Q: What does GGA-PBEsol give for SrZnYTaO6 (F-43m)?
A: The lowest zone-centre optic mode frequency (negative when imaginary) is -298.2 cm-1.

Q: What does PET-OMat-S (machine-learned potential) give for the Sc-Co-Ag-Ga compound Sc4CoAg2Ga (R-3m)?
A: The lowest zone-centre optic mode frequency (negative when imaginary) is 65.71 cm-1.

Q: What does MACE-MPA-0 (machine-learned potential) give for LuSc5Se4O4 (P-1)?
A: The lowest zone-centre optic mode frequency (negative when imaginary) is 34.73 cm-1.

Task: estimate the SOGGA result for ScB2YN4 (Pmm2).
Answer: lowest zone-centre optic mode frequency (negative when imaginary) -176.8 cm-1